compound; symmetry; case; functional; remark; result
Y3Pt2AgIn3(10-10) slab; P-62m, no. 189; 13.3 Å film; HSE06; -; computed band gap 0.00 eV
Sc2AsS(11-20) slab; R-3m, no. 166; 9.3 Å film; MS1; -; work function 3.23 eV
Sr2LuBiO6; P21/c; (010) surface, 8.9 Å film; HSE06; -; computed smallest direct gap 2.389 eV
ordered YPt2In0.5Ga0.5; P-3m1, no. 164; -; LDA; -; density of states within about 0.4 eV of the Fermi level 0.471 states/eV per atom
Pt2AgCu4; R3m; -; HSE06; -; computed band gap 0.00 eV
MgLaPtGe2; I-4m2, no. 119; V_La (q = 0), 25-atom cell; vdW-DF-cx; -; density of states within about 0.4 eV of the Fermi level 0.335 states/eV per atom
ordered SrMn2Si0.5Ge1.5; Amm2, no. 38; -; GGA-PBEsol; doubtful: it relaxed to a cell whose proportions differ from the given one's by over 8%; volume 17.8 Å³/atom
KSrRhH6; F-43m; neutral Rh vacancy, 36-atom cell; HSE06; doubtful; "net spin moment of the cell 0.000 μB; largest spin moment on one atom 0.000 μB"
ordered Ba0.75Sr0.25AgAs0.5Sb0.5; Cm, no. 8; -; MACE-MPA-0 (machine-learned potential); -; bulk modulus 39 GPa
PbMn2Cl6(11-20) slab; P-31m, no. 162; 9.7 Å film; r²SCAN; -; surface energy 0.25 J/m2
La3SeO3; R-3, no. 148; N_O, 16.7% N; r²SCAN; -; "net spin moment of the cell 1 μB; largest spin moment on one atom 0.025 μB"
BaMo2F8; Immm, no. 71; V_F (q = 0) (site 1 of 3), 33-atom cell, from the pure elements; mBEEF; "not the ground state; doubtful: it includes the strain energy of another functional's geometry"; formation energy 5.56 eV
WFePt2(1 0 0) slab; I4/mmm, no. 139; 5.7 Å film; vdW-DF-C09; doubtful: it includes the strain energy of another functional's geometry; surface energy 3.33 J/m2
GeSi4C2; Cm; -; GFN1-xTB (tight binding); -; density of states within about 0.4 eV of the Fermi level 0.185 states/eV per atom
TiNiAl2; P3m1; Zn substituting for Ni, 1 in 9; r²SCAN; -; substitution energy 0.84 eV
VCr3(1 1 0) slab; Cmcm, no. 63; 9.3 Å film; r²SCAN; -; density of states within about 0.2 eV of the Fermi level 0.735 states/eV per atom
TaPO5; P4/nmm; -; DD-r2SCANH; -; computed band gap 6.48 eV
ordered BeHg0.5Zn0.5Te2(11-20) slab; P3m1, no. 156; 8.3 Å film; GGA-PBEsol; -; computed band gap 1.72 eV
Zr4Ti4Cu3Ag; I4mm, no. 107; -; GGA-PBEsol; -; "density 6.857 g/cm³; mean distance to the nearest neighbour 2.727 Å; lattice constant a 4.796 Å; lattice constant c 18.00 Å; mean distance from Ag to its 14 nearest neighbours 3.000 Å; mean distance from Cu to its 14 nearest neighbours 2.984 Å"
SiO2; P6322, no. 182; Be_Si, 1 in 12; MVS; -; net spin moment of the cell 2.005 μB
La2YSc; Cm, no. 8; V_La (q = 0) (site 2 of 2), 36-atom cell, from the pure elements; PET-MAD-S 1.6 (machine-learned potential); -; formation energy 1.38 eV
RhNi4Cu4(0 0 1) slab; I4/mmm, no. 139; 3.5 Å film; PBEsol+DMFT; -; "largest lasting moment of a d shell in the paramagnet 0.641 μB; largest instantaneous moment of a d shell 1.172 μB; mass enhancement of the quasiparticles 3.411"
Y2Pd4GaSn3; C222, no. 21; Cu_Pd (site 2 of 3), 1 in 12; r2SCAN+SOC; -; density of states within about 0.4 eV of the Fermi level 0.453 states/eV per atom
Pt3TiTeSe7; Cm, no. 8; 2D form, 1 layer; r2SCAN+rVV10; -; computed smallest direct gap 0.963 eV
ordered ZnS0.1Te0.9; Cm, no. 8; -; vdW-DF3-opt1; doubtful: it includes the strain energy of another functional's geometry; formation energy -0.42 eV/atom
Fe2HfF8; I-42m; -; r2SCAN+rVV10; -; formation energy -3.16 eV/atom
ordered TlBr0.8I0.2; C2/m, no. 12; -; mBEEF; doubtful; hole mass (harmonic mean over directions) 0.510 m_e
Fe4CoGa; P4/mmm, no. 123; -; GGA-PBEsol; without LO-TO splitting; highest zone-center phonon frequency 293 cm-1
SrAg2GaS4; -; (100) slab, about 10 Å thick (on the ordered crystal's own axes), with Te for the outermost S; HSE06; -; computed band gap 0.00 eV
CuHg2GaTe3S; Cm; -; HSE06; doubtful: it includes the strain energy of another functional's geometry; energy of mixing from CuHg2GaS4 and CuHg2GaTe4 in the I-42m structure 20.23 meV/atom
Ti3Ru3IrPt2Sn3; Imm2; -; r²SCAN; -; "density 12.14 g/cm³; mean distance to the nearest neighbour 2.744 Å; lattice constant a 4.153 Å; lattice constant b 12.45 Å; lattice constant c 7.330 Å; mean distance from Ir to its 12 nearest neighbours 2.809 Å"
ordered SnSi2.5Ge0.5C3; R3m, no. 160; N_C (site 4 of 6), 1 in 18; vdW-DF-cx; -; density of states within about 0.4 eV of the Fermi level 0.125 states/eV per atom